Calculated properties

Q: What does PBEsol give for trigonal ordered Mg0.5Zn0.5O in P3m1 (P3m1 order with 33% unlike pairs)?
A: The energy relative to the P3m1 ordering with 17% unlike pairs is -2.435 meV atom⁻¹.